First-principles data

corundum (alumina), Si–Cl defect pair (Si_Al–Cl_O), charge 0, atom: Al with 5 O at 1.80 to 2.08 Å and 1 Cl at 2.12 Å, 2.1 Å from the defect
functional: PBEsol ΔSCF on r2SCAN geometries
remark: such values missed their lab check, which had only other elements
core-level Al 2p binding-energy shift (relative to the perfect crystal): 0.11 eV